{"compound": "reaction Cu(Me-amd)* → Cu* + Me-amd* on Al-terminated θ-CuAl2(001) precovered with 2.2 Me-amd per nm²", "system": "1.83 nm² cell, Me-amd: N,N'-dimethylacetamidinate", "method": "optB88-vdW//rev-vdW-DF2", "remark": "the same calculation in rev-vdW-DF2 missed its lab check on clean surfaces' barriers; the surface itself rearranges; it may split as it lands; the layer has a lower arrangement that the search missed; the saddle has no imaginary mode on a rigid slab", "activation barrier from the adsorbed reactant [eV]": 0.00}
{"compound": "4H-SiC (space group P6₃mc) in which Zn replaces 2.78% of the C atoms (1.3×10²¹ cm⁻³)", "system": "neutral dopant in a periodic supercell, hexagonal site with 4 Si neighbors, undoped r2SCAN lattice parameters, 3m site symmetry, without SOC", "method": "LAK on r2SCAN geometries", "remark": "not checked against measurements; another form is close in energy, and other methods may prefer it", "share of the conduction band edge on Zn [%]": 4.6, "spin splitting of the conduction band edge (minority minus majority) [eV]": 0.051}
{"compound": "quartz (O2Si)", "space_group": "P3_221, trigonal", "system": "complex formed by a lithium interstitial defect and a boron-for-silicon substitution (Li_i–B_Si), most stable geometry for each charge state", "method": "DD-r2SCAN", "remark": "not checked against measurements", "relaxation volume (charge 0) [Å³]": -10.3, "slope of the formation energy with tensile biaxial strain in the (001) plane (charge 0) [meV/%]": 28, "slope of the formation energy with tensile strain under uniaxial stress along [100] (charge 0, minimum over orientations) [meV/%]": 0, "slope of the formation energy with tensile strain under uniaxial stress along [100] (charge 0, maximum over orientations) [meV/%]": 18}
{"compound": "one Pt atom on free-standing monolayer 1H-MoS2 with Re in place of one Mo", "method": "r2SCAN+rVV10", "remark": "not checked against measurements; the top is a crossing of two electronic states; a lower state that displaces an atom of the sheet isn't counted", "barrier to pass through the sheet from its deepest site [eV]": 3.69}
{"compound": "adsorbate-free Co (0001) facet", "system": "surface Co atom (bonded to H and 9 Co; level with the adsorbate-free surface's top heavy atom; one of 2 alike) beside the adsorbed product of the step BH3 → BH2* + H*, surface concentration Γ = 1.19 nm⁻²", "method": "r2SCAN+rVV10", "remark": "the product may have lower forms", "bond length Co-H [Å]": 1.75, "shortest bond length Co-Co [Å]": 2.42, "longest bond length Co-Co [Å]": 2.48}
{"compound": "(2×2)-O_fcc/Ir(111) at θ_O = 0.25", "system": "surface Ir atom (bonded to O and 9 Ir, and to Ru of the adsorbate; 1.2 Å below the adsorbate-free surface's top heavy atom) beside the adsorbed product of the step Ru(EtCp)2 → Ru(EtCp)* + EtCp*, surface concentration Γ = 0.98 nm⁻²", "method": "r2SCAN+rVV10", "remark": "the product may have lower forms", "bond length Ir-O [Å]": 2.05, "shortest bond length Ir-Ir [Å]": 2.60, "longest bond length Ir-Ir [Å]": 2.83, "bond length Ir-Ru (to the adsorbate) [Å]": 2.58}
{"compound": "gaseous GaHMe2", "system": "name: hydridodimethylgallium", "method": "binary-encounter-Bethe (BEB) theory on G0W0 levels//ωB97X-D3(BJ)", "remark": "not checked against measurements", "electron-impact ionization rate coefficient (Maxwellian electrons, kT = 2 eV) [m³/s]": 2.4e-16, "electron-impact ionization rate coefficient (Maxwellian electrons, kT = 3 eV) [m³/s]": 2e-15, "electron-impact ionization rate coefficient (Maxwellian electrons, kT = 5 eV) [m³/s]": 1.4e-14, "electron-impact ionization rate coefficient (Maxwellian electrons, kT = 10 eV) [m³/s]": 7.2e-14}
{"compound": "gas-phase ligand exchange Ir(acac)(cod) + TiCl4 → Ir(cod)Cl + Ti(acac)Cl3", "system": "acac: acetylacetonate, cod: 1,5-cyclooctadiene", "method": "transition-state theory with Eckart tunneling on PBE0-D3(BJ)//ωB97X-D3(BJ)", "remark": "not checked against measurements; overstated, as the saddle lies below the reactants", "log10 of the rate constant in cm³ molecule⁻¹ s⁻¹ (100 °C, high-pressure limit)": -16.1, "log10 of the rate constant in cm³ molecule⁻¹ s⁻¹ (200 °C, high-pressure limit)": -16.1, "log10 of the rate constant in cm³ molecule⁻¹ s⁻¹ (300 °C, high-pressure limit)": -16.1, "log10 of the rate constant in cm³ molecule⁻¹ s⁻¹ (400 °C, high-pressure limit)": -16.0}
{"compound": "SiF3N(CH3)2 on Si/Ti-terminated Ti5Si3(0001)", "method": "RPBE//rev-vdW-DF2", "remark": "the same calculation in rev-vdW-DF2 missed its lab check; the program warned about an electronic state", "adsorption energy (negative if bound) [eV]": -0.68, "formation energy (against CH4(g), NH3(g), SiH4(g), HF(g) and H2(g)) [eV]": -2.32}
{"compound": "4H-SiC (P63mc) with Se on 1.56% of the C sites (7.6×10²⁰ cm⁻³)", "system": "periodic array of neutral dopants, site beside 4 Si (hexagonal), at the undoped r2SCAN lattice, site symmetry m", "method": "r²SCAN", "remark": "not checked against measurements; another form is close in energy, and other methods may prefer it", "lattice strain along c if the cell were freed [%]": 0.361, "lattice strain perpendicular to c if the cell were freed [%]": 0.385, "linear lattice strain per dopant density [Å³]": 4.99, "calculated change in the band gap from the dopants' lattice strain alone [eV]": 0.002}
{"compound": "amorphous gallium-zinc oxide (2:1 Ga:Zn)", "system": "metal with a share of the trapped electrons at interstitial H (charge -1; with two electrons trapped on metals)", "method": "r2SCAN ΔSCF", "remark": "not checked against measurements; a learned potential made the glass; some sites aren't minima in HSE06; most sites include a lasting rearrangement of the glass", "scatter (1σ) of the core-level Ga 2p binding-energy shift (over 39 sites where that is Ga) [eV]": 0.25}
{"compound": "cassiterite (O2Sn)", "system": "scandium-for-tin substitution (ScSn), charge +1, spin 1, about C2v symmetry, nucleus: Sc with 6 O at 2.01 to 2.27 Å, part of the defect, 2.27 Å from the atom with the most spin", "method": "r2SCAN on HSE06 geometries", "remark": "transition-metal guests' couplings missed their lab check", "isotropic ⁴⁵Sc hyperfine coupling a [MHz]": -12.4, "axial ⁴⁵Sc hyperfine coupling b (A∥ = a + 2b) [MHz]": -0.12}